According to PET-OMat-S (machine-learned potential), Cu₂AlInTe₄ [#82] has a shear modulus (Hill average) of 20.12 GPa, a Young's modulus (Hill average) of 52.63 GPa, an elastic constant C11 of 62.19 GPa, an elastic constant C12 of 37.52 GPa, an elastic constant C13 of 37.52 GPa and an elastic constant C33 of 62.22 GPa. At the PBEsol level, SrTiO₃ (strontium titanate) [#160] shows a static dielectric constant of 405.0. As measured, SrTiO3 (Pm-3m) has a static permittivity of 310 (293 K). According to PBE, ordered Mg₀.₅Zn₀.₅Te [#115] ((110) biaxial strain, ε = +1.6%) has a hole mass (harmonic mean over directions) of 0.279 m_e, an energy relative to the unstrained cell of 2.150 meV/atom and a mean in-plane stress, positive in tension of 0.696 GPa. At the LAK level, ordered Hf₀.₂₅Ti₀.₇₅Se₂ [#215] (constrained to the HfZr₃Se₈ lattice) shows a calculated smallest direct gap of 0.428 eV. At the LDA level, Pb₂NbTiO₆ [#123] shows a volume of 12.4 Å³/atom. According to r2SCAN, CsCl-type nickel monoaluminide ((001) biaxial strain, ε = +1.5%) (remark: without LO-TO splitting) has a highest zone-center phonon frequency of 305 cm-1. According to HSE06+D3(BJ), TeO3 [R-3c] (+1.12% shear strain between [0001] and [11-20]) has a calculated smallest direct gap of 2.786 eV. According to PBE, ordered Ge₀.₃₇₅Si₀.₆₂₅ [#156] has a formation energy of 0.03 eV/atom. At the PBEsol level, InGa2As3 [I-4m2] (-1.2% biaxial strain in the (001) plane) shows an energy relative to the unstrained cell of 2.152 meV/atom and a mean in-plane stress, positive in tension of -1.168 GPa. According to r2SCAN+rVV10, W₂Mo₂Se₇Te [#8] ((100) biaxial strain, ε = +0.75%) has a calculated smallest direct gap of 1.202 eV. At the SevenNet-0 (machine-learned potential) level, SbB₅P₆ [#38] (remark: doubtful: it includes the strain energy of another functional's geometry) shows a formation energy of 0.37 eV/atom. According to SevenNet-l3i5 (machine-learned potential), TiAl₂NbCo₈ [#156] has an elastic constant C44 of 35.37 GPa.